Formula, Case, Functional, Remark, Result
dissociation of adsorbed AlH(CH₃)₂ into adsorbed AlH(CH₃) and CH₃ on the Al/Ni-terminated NiAl(110) surface already bearing 7.5 CH₃ per nm², surface cell area 0.94 nm², rev-vdW-DF2, "this method missed its lab check on clean surfaces' barriers; the barrier may be far too high, as the path may not begin at the reactant's lowest pose; counts from the reactant's rearranged layer; the top may be too high, as its layer is in a higher form than the reactant's", "apparent activation energy relative to the gas-phase reactant -0.39 eV; transition-state destabilisation relative to the clean surface, both energies referenced to the gas (positive = less stable) 1.01 eV"
reaction Ir(C2H4)2(Cp)* → Ir(C2H4)2* + (Cp)* on Ir(111) precovered with 5.0 O per nm², surface cell area 1.61 nm², RPBE//rev-vdW-DF2, any barrier to entering the layer is left out; the saddle is mainly another motion than the bond's breaking, apparent activation energy relative to the gas-phase reactant 2.01 eV
HCOOH(ads) → HCO(ads) + OH(ads) on EtCp-precovered Ru(10-15) (1.8 (EtCp) per nm²), surface cell area 1.69 nm², rev-vdW-DF2, this method missed its lab check on clean surfaces' barriers; any barrier to entering the layer is left out, apparent activation energy relative to the gas-phase reactant -0.79 eV
dissociation of adsorbed (CH₃)₃CNH₂ into adsorbed (CH₃)₃CNH and H on O-precovered Mo(110) (10.7 O atoms per nm²), surface cell area 1.12 nm², RPBE//rev-vdW-DF2, "the layer has a lower arrangement that the search missed; the barrier may be too high, as the path starts above the reactants' lowest state; the layer rearranges into a higher form than its reference, and a lower one may exist; any barrier to entering the layer is left out", apparent activation energy relative to the gas-phase reactant 1.39 eV